Computed values

compound; symmetry; functional; net magnetic moment μ [μ_B/atom]
GaPd2AgSe4; Pmmn; r²SCAN; 0.00